First-principles data

PBEsol on rescaled r2SCAN geometries predicts that a free-standing 1.23 nm thick (001) film of PdSi (Pnma) ([010] transport at 300 K, 16 atomic layers, two Si-terminated surfaces with an as-cut outer Si–Pd interlayer distance of 0.73 Å) (remark: not checked against measurements) has a ballistic conductance per width (Fermi level shifted by -0.2 eV) of 8.08 G₀/nm, a ballistic conductance per width (Fermi level shifted by -0.1 eV) of 8.29 G₀/nm, a ballistic conductance per width (Fermi level shifted by +0.1 eV) of 9.07 G₀/nm and a ballistic conductance per width (Fermi level shifted by +0.2 eV) of 7.89 G₀/nm.
PBEsol on rescaled r2SCAN geometries gives a free-standing 3.11 nm thick (10-10) film of Re (P6₃/mmc) (conduction along [0001] at 300 K, 26 layers of atoms, each face ending in Re and cut 0.80 Å above the layer beneath) (remark: not checked against measurements) a ballistic conductance per width of 43.7 G₀/nm, a ballistic conductance per cross-sectional area of 1.09 ×10¹⁵ S/m², a ratio to the bulk's ballistic conductance per area of 0.713 and a ratio to the bulk's conductivity (at the same constant relaxation time) of 0.517.
DFT-r2SCAN predicts that a free-standing 0.42 nm thick (11-20) film of Pd2Al3 (P-3m1) (2 atomic layers, 300 K, current along [1-100]) (remark: not checked against measurements) has a ballistic conductance per width of 5.45 G₀/nm, a ballistic conductance per cross-sectional area of 1.00 ×10¹⁵ S/m², a ratio to the bulk's ballistic conductance per area of 1.83 and a ratio to the bulk's conductivity (at the same constant relaxation time) of 1.12.
PBEsol on rescaled r2SCAN geometries gives a free-standing 0.69 nm thick (100) film of NbAs (I4₁md) (slab of 4 atomic layers, ordered O adlayer (2.4 atoms/nm²) on the top surface, 300 K, transport along [001]) (remark: not checked against measurements; a slightly lower magnetic state may exist) a ballistic conductance per width of 1.40 G₀/nm, a ballistic conductance per cross-sectional area of 0.158 ×10¹⁵ S/m², a ratio to the bulk's ballistic conductance per area of 7.13 and a ratio to the bulk's conductivity (at the same constant relaxation time) of 5.14.
RPBE on rescaled r2SCAN geometries predicts that a free-standing 1.25 nm thick (110) film of OsSi (Pm-3m) (6 atomic layers, 300 K, current along [1-10]) (remark: not checked against measurements) has a ballistic conductance per width (Fermi level shifted by -0.2 eV) of 9.50 G₀/nm, a ballistic conductance per width (Fermi level shifted by -0.1 eV) of 8.22 G₀/nm, a ballistic conductance per width (Fermi level shifted by +0.1 eV) of 6.10 G₀/nm and a ballistic conductance per width (Fermi level shifted by +0.2 eV) of 5.37 G₀/nm.
PBEsol on rescaled r2SCAN geometries predicts that a free-standing 1.17 nm thick (001) film of TaAs (I41md) (8 atomic layers, unlike faces with the top one Ta-terminated, with 8.4 H atoms/nm² adsorbed in an ordered layer on the top face, 300 K, current along the more conductive in-plane <100> axis) (remark: not checked against measurements) has a ballistic conductance per width of 7.00 G₀/nm, a ballistic conductance per cross-sectional area of 0.466 ×10¹⁵ S/m², a ratio to the bulk's ballistic conductance per area of 11.5 and a ratio to the bulk's conductivity (at the same constant relaxation time) of 8.54.
PBEsol + non-self-consistent spin-orbit coupling on rescaled r2SCAN geometries predicts that a free-standing 1.16 nm thick (100) film of Mo₃Si (Pm-3n) (9 atomic layers thick, Mo/Si-terminated on both sides, at 300 K, current parallel to the better-conducting in-plane <100> axis) (remark: not checked against measurements) has a ballistic conductance per width (Fermi level shifted by -0.2 eV) of 12.1 G₀/nm, a ballistic conductance per width (Fermi level shifted by -0.1 eV) of 11.8 G₀/nm, a ballistic conductance per width (Fermi level shifted by +0.1 eV) of 12.9 G₀/nm and a ballistic conductance per width (Fermi level shifted by +0.2 eV) of 13.2 G₀/nm.
RPBE on rescaled r2SCAN geometries predicts that a free-standing 5.38 nm thick (001) film of Al₃Zr (I4/mmm) (D0₂₃-type film of 37 atomic planes, Al termination on both sides, surface cut 2.14 Å above the first Al/Zr plane beneath, T = 300 K, I ∥ [110]) (remark: not checked against measurements) has a ballistic conductance per width (Fermi level shifted by -0.2 eV) of 27.5 G₀/nm, a ballistic conductance per width (Fermi level shifted by -0.1 eV) of 29.5 G₀/nm, a ballistic conductance per width (Fermi level shifted by +0.1 eV) of 31.0 G₀/nm and a ballistic conductance per width (Fermi level shifted by +0.2 eV) of 32.2 G₀/nm.